Simulation summary

Compound  Symmetry  Case  Theory  Remark  Result
CaZrGeO$_5$  P$\bar{1}$  Lu substitutional on Zr (site 2 of 2), on 1 of 4 sublattice sites  PBEsol  -  net magnetic moment of the simulation cell (spin only) 1 Bohr magnetons; maximum spin magnetic moment on a single atom 0.193 Bohr magnetons
K$_3$NiO$_2$  P4$_2$/mnm  neutral vacant K site (12-fold site), supercell size: 24 atoms  AM05  -  net magnetic moment of the simulation cell (spin only) 5 Bohr magnetons; maximum spin magnetic moment on a single atom 0.922 Bohr magnetons
rhombohedral KNbO3  R3m  Mg substituting for Nb, 25% Mg  PBEsol+SOC  -  net magnetic moment of the simulation cell (spin only) 3 Bohr magnetons; maximum spin magnetic moment on a single atom 0.636 Bohr magnetons; magnitude of the largest atomic orbital magnetic moment 0.004 Bohr magnetons
Ta$_2$Nb$_4$As$_3$P$_3$  C2  neutral As on the Nb site (site 3 of 3), supercell size: 36 atoms  r2SCAN+rVV10  doubtful: the moment doesn't fit the electron count, so bands are partly filled on this k-mesh  net magnetic moment of the simulation cell (spin only) 0.666 Bohr magnetons; maximum spin magnetic moment on a single atom 0.150 Bohr magnetons
trititanium aluminide  P6$_3$/mmc  Fe substitutional on Ti, on 1 of 18 sublattice sites  PBEsol  doubtful: the moment doesn't fit the electron count, so bands are partly filled on this k-mesh  net magnetic moment of the simulation cell (spin only) 2.924 Bohr magnetons; maximum spin magnetic moment on a single atom 2.076 Bohr magnetons
WAlO$_4$  C2/m  Br substitutional on O (site 2 of 3), on 1 of 24 sublattice sites  BEEF-vdW  -  net magnetic moment of the simulation cell (spin only) 1.001 Bohr magnetons; maximum spin magnetic moment on a single atom 0.285 Bohr magnetons
ilmenite-type magnesium titanium trioxide  -  Na substitutional on Ti, on 1 of 8 sublattice sites  r2SCAN  -  net magnetic moment of the simulation cell (spin only) 3 Bohr magnetons; maximum spin magnetic moment on a single atom 0.645 Bohr magnetons
Ruddlesden-Popper Ba2ZrO4  I4/mmm  C substituting for O (next to 2 Zr), 1 in 20  PBEsol+SOC  -  net magnetic moment of the simulation cell (spin only) 1.998 Bohr magnetons; magnitude of the largest atomic orbital magnetic moment 0.009 Bohr magnetons